Crystal & System & Theory & Remark & Result \\
\hline
O vacancy near the amorphous Al$_2$O$_3$/amorphous InGaZnO$_4$ interface & 6.4 Å into the amorphous InGaZnO4 from interface 1, at a site bonded to 2 In + 2 Zn & TASK & one site in one model; one charge is only metastable; the glass itself may hold the carrier; the defect moves or rebonds away from this site; not converged with the cell's size; a lower structure may be missing; the same calculation in HSE06 missed its lab check & +2/+1 CTL referenced to the VBM of amorphous InGaZnO$_4$ 3.26 eV \\
an O vacancy with added N near the interface of amorphous SiO2 on amorphous InGaZnO4 & 1.2 Å into the amorphous InGaZnO4 from interface 2 & HISS & one site in one model; includes a wider rearrangement of the stack; the same calculation in HSE06 missed its lab check & +2/0 CTL referenced to the VBM of amorphous InGaZnO$_4$ 1.81 eV \\
O interstitial near the amorphous HfO$_2$/amorphous InGaZnO$_4$ interface & 1.8 Å into the amorphous HfO2 from interface 1, bonded to 3 Hf at charge +2, bonded to 1 Ga + 2 Hf + 1 In at charge -2 & DFT (r2SCAN) & one site in one model; a metastable level in HSE06; the defect moves or rebonds away from this site; its depth differs with its charge; the same calculation in HSE06 missed its lab check & -1/-2 CTL referenced to the VBM of amorphous InGaZnO$_4$ 0.35 eV \\